1. ordered BiSbSe₀.₅Te₂.₅ (space group Cm, #8), +1.5% uniaxial strain parallel to [010]: PBE+D3(BJ) energy relative to the unstrained cell 1.110 meV/atom, uniaxial stress, positive in tension 0.747 GPa
2. LiF₂H (space group R3̄m, #166), biaxial ε∥ = -1%, (0001) plane: revPBE+D3(BJ) energy relative to the unstrained cell 0.436 meV/atom, mean in-plane stress, positive in tension -0.811 GPa
3. Li₃Ti₈O₁₆ (space group P4̄m2, #115), +3% uniaxial strain parallel to [001]: CHGNet 0.3.0 (machine-learned potential) energy relative to the unstrained cell 2.061 meV/atom, uniaxial stress, positive in tension 1.982 GPa
4. PdNi₇ (space group Pmmm, #47), biaxial ε∥ = +0.75%, (001) plane: MEAM (force field) energy relative to the unstrained cell 1.273 meV/atom, mean in-plane stress, positive in tension 2.362 GPa
5. CoNiCu₂ (space group P3m1, #156), biaxial ε∥ = -1.6%, (0001) plane: PET-OMat-S (machine-learned potential) energy relative to the unstrained cell 6.756 meV/atom, mean in-plane stress, positive in tension -6.266 GPa
6. CaMgB₈ (space group Pmn2₁, #31), biaxial ε∥ = -1%, (001) plane: PBE energy relative to the unstrained cell 2.057 meV/atom, mean in-plane stress, positive in tension -3.430 GPa
7. CIPSe (CuInP₂Se₆) (space group P3̄1c, #163), +1.5% biaxial strain parallel to (0001), zero out-of-plane strain: PBE+D3(BJ) energy relative to the unstrained cell 3.742 meV/atom, mean in-plane stress, positive in tension 1.760 GPa
8. MnFe2Co2Ni7 (space group Pmmm), -3% biaxial strain in the (001) plane, other dimensions held: MEAM (force field) energy relative to the unstrained cell 28.98 meV/atom, mean in-plane stress, positive in tension -14.81 GPa
9. TaTi2C2Si (space group P-6m2), -0.8% uniaxial strain along [11-20]: SevenNet-0 (machine-learned potential) energy relative to the unstrained cell 0.550 meV/atom, uniaxial stress, positive in tension -1.781 GPa
10. La₃ReO₈ (space group Cmcm, #63), +1% uniaxial strain parallel to [100]: PBEsol energy relative to the unstrained cell 0.517 meV/atom, uniaxial stress, positive in tension 1.284 GPa
11. purple plague (AuAl₂), +0.75% uniaxial strain parallel to [001]: PET-OMat-S (machine-learned potential) energy relative to the unstrained cell -0.036 meV/atom, uniaxial stress, positive in tension -0.106 GPa
12. AlPS4 (space group I222), +2.4% biaxial strain in the (001) plane: LDA (remark: doubtful: it relaxed to a cell whose proportions differ from the given one's by over 8%) energy relative to the unstrained cell 4.524 meV/atom, mean in-plane stress, positive in tension 1.456 GPa